Computed values

TiNbAl$_6$ (C2/m)
functional: revPBE
remark: doubtful: it includes the strain energy of another functional's geometry
enthalpy of formation: -0.4 eV per atom

ordered TiSi$_{0.5}$Ge$_{0.5}$ (Immm)
functional: vdW-DF-cx
remark: doubtful: it includes the strain energy of another functional's geometry
enthalpy of formation: -0.5 eV per atom

ordered Ge$_{0.5}$Si$_{0.5}$C (P3m1)
functional: optB86b-vdW
remark: doubtful: it includes the strain energy of another functional's geometry
enthalpy of formation: 0.6 eV per atom

Ru$_2$CoNiSi$_8$ (R3m)
functional: vdW-DF-cx
remark: doubtful: it includes the strain energy of another functional's geometry
enthalpy of formation: -0.4 eV per atom

HfMoSe₃Te (No. 156)
functional: rev-vdW-DF2
enthalpy of formation: -0.7 eV per atom

TaAl3 (Pm-3m)
functional: DFT-PBE
enthalpy of formation: -0.2 eV per atom
experimental value: TaAl3 (I4/mmm): formation enthalpy = -26.1 kcal/mol (298 K)

Ga2InHf2N5 (R-3m)
functional: SevenNet-l3i5 (machine-learned potential)
enthalpy of formation: -0.7 eV per atom

Sr$_2$TiPbO$_6$ (Amm2)
functional: DFT-r2SCAN
remark: doubtful: it includes the strain energy of another functional's geometry
enthalpy of formation: -2.6 eV per atom

WNbC2 (R-3m)
functional: SevenNet-0 (machine-learned potential)
enthalpy of formation: -0.2 eV per atom

cubic SrTiO3 (Pm-3m), started as Pm-3m
functional: revPBE
remark: doubtful: it includes the strain energy of another functional's geometry
enthalpy of formation: -2.9 eV per atom
experimental value: formation enthalpy = -398.9 kcal/mol, or -3.46 eV/atom

RuCoAl2 (Fm-3m)
functional: DFT (LDA)
enthalpy of formation: -0.7 eV per atom

FeCoSn$_2$ (P2/m)
functional: DFT-PBE
remark: doubtful: it includes the strain energy of another functional's geometry
enthalpy of formation: 0.0 eV per atom

Sr$_2$LaTaO$_6$ (Pmm2)
functional: DFT-PBE
remark: doubtful: it includes the strain energy of another functional's geometry
enthalpy of formation: -3.0 eV per atom

Sc$_2$PbS$_4$ (Pnma)
functional: DFT-PBE
enthalpy of formation: -1.5 eV per atom

Zn2Ta2O7 (Fd-3m)
functional: MACE-MPA-0+D3(BJ) (machine-learned potential)
enthalpy of formation: -2.3 eV per atom

SnSi3Ge4 (P-43m)
functional: SevenNet-0 (machine-learned potential)
enthalpy of formation: 0.0 eV per atom

Li3AuH4O4 (Cm)
functional: DFT-PBE
remark: doubtful: it includes the strain energy of another functional's geometry
enthalpy of formation: -1.2 eV per atom

Sr3Ti2SnO9 (P4/mmm)
functional: DFT-PBE
enthalpy of formation: -2.8 eV per atom

Fe$_5$Pd (P-3m1)
functional: DFT-PBEsol
remark: doubtful: it includes the strain energy of another functional's geometry
enthalpy of formation: 0.2 eV per atom

SrCaPt$_3$O$_8$ (R3m)
functional: revPBE
remark: doubtful: it includes the strain energy of another functional's geometry
enthalpy of formation: -1.4 eV per atom

stannite CuZn2GaSe4 (I-42m)
functional: DFT-PBE
enthalpy of formation: -0.6 eV per atom

MoCo2B4 (Immm)
functional: LAK
remark: doubtful: it includes the strain energy of another functional's geometry
enthalpy of formation: -0.2 eV per atom

zinc-blende MgSe
functional: DFT-PBE
enthalpy of formation: -1.3 eV per atom
experimental value: MgSe (NaCl type (B1), Fm-3m): formation enthalpy = -272 kJ/mol, or -1.41 eV/atom (298 K)

B$_4$N$_3$P (Pmm2)
functional: DFT (LDA)
enthalpy of formation: -0.7 eV per atom